DFT results

r2SCAN+rVV10 gives HCl/a-InGaZnO4 with 6.9 surface OH groups per nm² (molecular adsorbate, areal density 0.86 nm⁻²) (remark: one small patch, and a learned potential made the glass; the surface is metastable, as it has a lower form; at best metastable, as a reacted form is lower in r2SCAN+rVV10) a shortest adsorbate-surface Cl(ads)···Zn(surf) contact (non-bonded) of 3.41 Å and a maximum change in Cl–H bond length upon adsorption of 0.005 Å.
RPBE on rescaled r2SCAN geometries predicts that a free-standing 0.61 nm thick (111) film of CoSi2 (Fm-3m) (6 atomic layers, both faces Si-terminated and cut 0.77 Å above the next Co layer, with 8.2 O atoms/nm² adsorbed in an ordered layer on the top face, 300 K, current along [10-1]) (remark: not checked against measurements) has a ballistic conductance divided by width (Gb/W) of 5.91 G₀/nm, an area-normalized ballistic conductance of 0.736 ×10¹⁵ S/m², a ballistic G/A as a fraction of the bulk value of 0.940, a conductivity ratio σ/σ_bulk assuming equal, constant relaxation times of 0.524 and a ballistic conductance relative to the clean film along the same crystal direction of 0.714.
HSE06 predicts that a complex of C at the O position and P at the Si position in alpha-quartz silica (charge 0, spin 1/2, about C1 symmetry, nucleus: P with 3 O at 1.57 to 1.58 Å and 1 C at 1.64 Å, part of the defect, 1.64 Å from the atom with the most spin) (remark: the isotropic part lacks core polarization) has a ³¹P isotropic hyperfine interaction a_iso of -110 MHz and a ³¹P anisotropic hyperfine coupling constant b (A∥ = a + 2b) of 14.5 MHz.
rev-vdW-DF2 predicts that O on S's site in free-standing monolayer MoSSe (Janus 2H) (remark: not checked against measurements) has a formation energy of the neutral defect, referenced to O2 gas and α-S of -1.17 eV.
HSE06 predicts that Ru2B3 (P63/mmc) (r2SCAN-optimized geometry) has a Sharvin conductance per unit area through the (0001) plane of 0.351 ×10¹⁵ S/m², a Sharvin conductance per unit area through the (10-10) plane of 0.508 ×10¹⁵ S/m², a Sharvin conductance per unit area through the (11-20) plane of 0.539 ×10¹⁵ S/m² and a Sharvin conductance per unit area through the (10-11) plane of 0.521 ×10¹⁵ S/m².
r2SCAN predicts that a freestanding [100]-oriented nanowire, 1.55 nm in diameter, of silver (Fm-3m) (45-atom repeat unit, axial transport at 300 K, atomic-sphere projection) has a G_undercoordinated/G_total (ballistic) of 51.0 %.
harmonic transition-state theory on rev-vdW-DF2 gives CH3CH2CH2(ads) → CH3CHCH2(ads) + H(ads) on CoAl(110) with mixed Al/Co termination (remark: this method missed its lab check on barriers) a log10(k1/s⁻¹), forward step, T = 200 °C of 12.1, a log10(k1/s⁻¹), forward step, T = 300 °C of 12.1, a log10(k1/s⁻¹), forward step, T = 400 °C of 12.1 and a base-10 logarithm of the per-site reverse rate constant in s⁻¹ at 300 °C and unit coverages of 4.9.
LAK on r2SCAN geometries predicts that a Zn atom (neighbours O at 1.90, 1.91 and 1.98 Å; nearest metal Zn at 2.86 Å; 2.0 Å from the defect) at an O vacancy (charge +1; the missing O was bonded to 4 Zn; nearest metals Zn at 1.8 Å, Zn at 1.9 Å, Zn at 2.0 Å, Zn at 2.3 Å and Ga at 3.5 Å) in amorphous oxide with a metal composition of In:Ga:Zn = 1:1:4 (remark: a learned potential made the glass; this form is never the stable one in HSE06) has an integrated s spin density within the atom's PAW sphere of 0.005 electrons, a p-orbital spin population in the atom's PAW sphere of 0.023 electrons and a d component of the site-projected spin magnetisation (PAW sphere) of 0.015 electrons.
PBEsol gives a 2-atom Ru cluster on β-Si3N4(0001) with 6.0 Si-H and 6.0 NH per nm² (lowest form found, including any reaction with the surface) (remark: the same calculation in r2SCAN+rVV10 missed its lab check; it reacts with the surface, and a lower structure may well be missing) a binding energy per atom relative to isolated adatoms (positive = bound) of 1.47 eV, a formation energy per atom with respect to bulk metal of 3.09 eV and an E_bind per atom, free-atom reference (positive = stable) of 4.67 eV.
HISS gives Si at the Zr position in m-zirconia (spin-polarized, total moment 1 μB at charge state -1 and 0 μB at charge state -2) (remark: a lower electronic state was found; the host also self-traps holes; such values missed their lab check) a spectral width of the emission at T = 0 K (h⁺ capture, initial q = -2) of 0.67 eV.
a collision-limit estimate on CCSD(T)//PBE0-D3(BJ) gives the gas-phase reaction GaH2(SiH3) → GaH(SiH3) + H (remark: not checked against measurements) an upper-limit estimate of log10(k∞ / s⁻¹) at T = 200 °C of -20.1, an upper-limit estimate of log10(k∞ / s⁻¹) at T = 300 °C of -13.7 and an upper-limit estimate of log10(k∞ / s⁻¹) at T = 400 °C of -9.3.
r2SCAN+rVV10 gives pseudomorphic Ru on Ag(110) (1 monolayer) a work function (WF) of 4.22 eV, a nearest-neighbor distance from the first layer to substrate Ag of 2.76 Å, a Bader charge per atom in the first layer of 0.09 e, an unsigned Hirshfeld spin moment per atom in the outermost layer of 2.42 Bohr magnetons and a d-band center of the top layer relative to the Fermi level of -1.18 eV.
optB88-vdW//rev-vdW-DF2 gives the reaction Ti(CH3)2(Cp)* → Ti(CH3)2* + (Cp)* on Si-terminated C54-TiSi2(111) (remark: the same calculation in rev-vdW-DF2 missed its lab check; the path may rise further; only an estimate, as no saddle converged) a reaction barrier measured from the adsorbed reactant of 1.08 eV.
r2SCAN gives Al substitution for Rh at the coincidence-lattice interface between RhAl(110) and O-terminated α-quartz SiO2(0001) (1.25 nm² per antisite atom, 10:6 surface unit cells, rotation angle 0°, misfit strains of 0.9% and -1.1% taken up by SiO2) (remark: this method missed its lab check; an idealized interface, with no sites tried inside the SiO2; the partner has distorted; the conductor would break within itself first; the fracture surfaces are metastable; the bare oxygen-rich face may have a lower form) a ΔW_sep per antisite (Rice–Wang), antisite on the RhAl fracture surface, negative if embrittling of 0.84 eV and a change in work of separation normalised per unit area, antisite on the RhAl fracture surface of 0.11 J/m2.
transition-state theory on optB88-vdW//r2SCAN+rVV10 gives the reaction Mo(NtBu)2(NMe2)2 → Mo(NtBu)(NMe2)2* + NtBu* (Mo(NtBu)2(NMe2)2 = bis(tert-butylimido)bis(dimethylamido)molybdenum) on bare tungsten(110) (at a gas pressure of 10 Pa, in a 1.48 nm² simulation cell) (remark: r2SCAN+rVV10 missed its lab check on sticking probabilities; other bonds change too; the saddle covers only part of the step; with estimated vibrations) a log10 of the first-order rate constant for reaction of the adsorbed species, in s⁻¹, at 250 °C of 11.1.
harmonic transition-state theory on RPBE//rev-vdW-DF2 predicts that CH3CHCHCCH(ads) → CH3CCHCCH(ads) + H(ads) on IrAl(110) with mixed Al/Ir termination has a log10(k1/s⁻¹), forward step, T = 200 °C of 6.6, a log10(k1/s⁻¹), forward step, T = 300 °C of 7.8, a log10(k1/s⁻¹), forward step, T = 400 °C of 8.7, a base-10 logarithm of the per-site reverse rate constant in s⁻¹ at 300 °C and unit coverages of 4.6 and a log10 of the fraction of gas-phase collisions with the surface that lead to reaction at 300 °C of 0.0.
DD-PBE0 on r2SCAN geometries gives copper interstitial in amorphous TiO2 (averaged over cells with only the lowest-energy site of each counted) (remark: not checked against measurements; a learned potential made the glass) an ε(2+/1+) − Ev of 2.58 eV.
r2SCAN + spin-orbit coupling gives L12 LaPd3 (r2SCAN-optimized geometry) an average carrier speed at the Fermi level of 8.15 ×10⁵ m/s.
RPBE//rev-vdW-DF2 predicts that H2O on Mo(110) at an initial Cp coverage of 2.3 nm⁻² (surface cell area 1.75 nm²) (remark: the same calculation in rev-vdW-DF2 missed its lab check on clean surfaces) has an adsorption energy ΔE_ads (exothermic negative) of -0.01 eV.
HSE06 gives a complex of F at the O position and Ti at the Hf position in hafnium oxide (Pca21) (most stable geometry for each charge state) (remark: the supercell may bias an open shell's anisotropy; not checked against measurements) a slope of the defect formation energy versus biaxial strain in the (001) plane (tensile positive) for charge state 0 of 34 meV/% and a dE_f/dε (uniaxial stress ∥ [100], tensile ε > 0, q = 0) of 11 meV/%.
r2SCAN gives polar orthorhombic (Pca21) Hf0.5Zr0.5O2 ((011) film at -1% biaxial strain, one quasi-random Hf16Zr16O64 cell, single domain, axis 1 the long one and 3 along the polarization as counted from fluorite) (remark: not checked against measurements) a C44 of 92 GPa, a C55 of 95 GPa and a C66 of 136 GPa.
rev-vdW-DF2 gives O_Mo in MoSi2(112) (tetragonal, Si-terminated, site depth 5.0 Å) (O displaced from the lattice site after relaxation) a perpendicular height of oxygen measured from the outermost atoms of the clean surface of -5.68 Å, a shift of O from its lattice site of 1.20 Å, a nearest O–Si separation of 1.70 Å, a Bader charge on O of -1.62 e and a largest shift in a host atom's position of 0.25 Å.
B3LYP-D4/C-PCM predicts that the first intermediate in the aqueous cleavage of the Si-N bond of Si(NH2)2(OH)-NHSiH3 (a cluster model of silicon nitride) by HF with H3PO4 (3 further explicit waters, etchant at 1 mol/L, its parts already together, associative path; at this point: adduct) has an interatomic distance r(Si-N) for the bond to the departing group of 1.713 Å, a Si–F bond distance (new bond) of 1.703 Å and an entering group–reaction centre–leaving group bond angle of 92 °.
RPBE//r2SCAN+rVV10 predicts that the etch step F(g) → F (on the site's own Si), with the surface's Ge-Si (the named bond) parted (the first reaction of F• near the Si-Ge dimer bond of (*Ge)2(*GeF)SiF) on F-terminated Si0.5Ge0.5(100)-(2×1) surface with one F per dimer atom (Si site with initial d(Si–F) = 1.59 Å and d(Si–Ge) = 2.38, 2.39, 2.46 Å, 1.22 nm² supercell) (remark: r2SCAN+rVV10 missed its lab check on barriers; a barrierless path may exist; a lower path may exist; another bond may react more easily; its electronic state is in doubt; one random arrangement of the alloy; semilocal DFT tends to lower or remove radicals' barriers; the etchant has already bound at the start; the saddle may be that of another motion) has a forward activation energy, relative to the initial state (IS) of 0.27 eV and a relative energy of the transition state, with the separated reactants as zero of -2.43 eV.